LAK predicts that Al1 B3 P4 (P-43m) has an energy relative to the composition-weighted average of BP and AlP in their F-43m forms of 276.7 meV/atom.